Calculated properties

HSE06 gives a dangling bond on an N atom bonded to two Si, near the Si3N4–Si(001) interface (d_int = 0.1 Å (in Si, from interface #2)) (remark: one site in one model; this method failed its lab check) a trap energy ET − EV for the 0/-1 transition, referenced to the Si valence band of 0.11 eV.
HSE06 (relaxed in HSE06) gives an interstitial O2 molecule in amorphous InGaZnO4 of low density (5.24 g/cm³) (Fermi level at the conduction band minimum, against O2 gas) (remark: a learned potential made the glass; not checked against measurements, and a related check on crystals missed; without dispersion) a site-to-site standard deviation of the formation energy E_f in the 0 charge state (sites beside voids) of 0.12 eV and a site-to-site standard deviation of the formation energy E_f in the -2 charge state (sites beside voids) of 0.39 eV.